Calculations on In4GaAs5 (indium gallium arsenide) (Imm2, #44) with LDA yield an E_f of -0.22 eV per atom.
With PW91, we obtain for the W-Ga compound W2Ga3 (P4/m, #83) (remark: doubtful: it includes the strain energy of another functional's geometry) an E_f of 0.32 eV per atom.
With r2SCAN+rVV10, we obtain for B2 TiCu a calculated bandgap of 0.00 eV.
With PBEsol, we obtain for SnZrO3 (tin zirconium oxide) (R3m, #160) a cell length a of 5.884 Å, a c-axis lattice parameter of 7.236 Å, a volumetric mass density of 5.922 g/cc, a mean nearest-neighbor separation of 2.064 Å, a shortest O–X distance (X in the first shell) of 2.023 Å and a distance from oxygen to the furthest atom in its first coordination sphere of 2.226 Å.
With PBE, we obtain for the Pt-Co-Al compound PtCoAl4 (I422, #97) an E_f of -0.51 eV per atom.
Calculations on marcasite FeS2 (Pnnm, #58) (+2% (001) biaxial strain, out-of-plane dimension fixed) with PBE yield a mean nearest-neighbor separation of 2.263 Å, a shortest S–X distance (X in the first shell) of 2.263 Å and a distance from sulfur to the furthest atom in its first coordination sphere of 2.311 Å.
With SevenNet-l3i5 (machine-learned potential), we obtain for YSc2GaN4 (I4/mmm) a c44 of 114.2 GPa, a Poisson's ratio (Voigt–Reuss–Hill average) of 0.256, a longitudinal sound speed in the polycrystalline material of 8.005 km/s, a vt (polycrystal) of 4.587 km/s and an elastic-constant Debye temperature TD of 661.7 K.
With PET-OMat-S (machine-learned potential), we obtain for FeAl2O4 (iron aluminum oxide) (Fd-3m, #227) (under biaxial strain of +0.75% in the (001) plane) a strain energy per atom of 0.671 meV per atom and a half-trace of the in-plane stress tensor (compression negative) of 1.394 GPa.
Calculations on K3CuMnO4 (potassium copper manganese oxide) (Cmcm, #63) with PBE+U yield an E_f of -1.60 eV per atom.
With PET-OMAD-S (machine-learned potential), we obtain for the Ca-Au-Al compound Ca6AuAl (C2/m, #12) an incompressibility of 23 GPa.
Calculations on RbCoMnF6 (C2/m) with PBE+U yield an average volume per atom of 16.1 Å³ per atom.
With HSE06@PBE, we obtain for Al2SeS (P-6m2, #187) a calculated Eg^dir of 3.159 eV.
With r²SCAN, we obtain for the Ni-Bi compound Ni2Bi3 (P-3m1, #164) a calculated bandgap of 0.00 eV.
Calculations on Mo2Re2S5Se3 (Pm, #6) ([010] axis strained by +1.6%, remaining dimensions unchanged) with LDA yield a density of states within about 0.4 eV of the Fermi energy of 0.458 states/eV per atom.
With MS2, we obtain for HfZrSe3Te (P21/m, #11) a density of states within about 0.4 eV of the Fermi energy of 0.164 states/eV per atom.
With PBEsol, we obtain for Ti2C (titanium carbide) (R-3m, #166) (under biaxial strain of -0.5% in the (10-10) plane) a cell length a of 3.057 Å, a c-axis lattice parameter of 14.23 Å, a volumetric mass density of 4.680 g/cc, a mean nearest-neighbor separation of 2.093 Å, a shortest Ti–X distance (X in the first shell) of 2.093 Å and a distance from titanium to the furthest atom in its first coordination sphere of 2.100 Å.